DFT results

r²SCAN+rVV10 gives the etch step *Sn + *OH + HF(g) → *Sn-F + H2O(g) (HF turning OH into H2O) on hydroxylated rutile SnO2(110), with 4.7 terminal OH and 4.7 bridging OH per nm² (cell area 1.29 nm²) (remark: sensitive to the slab's thickness) a Sn-F distance in the product between the atoms that were meant to bond of 3.76 Å.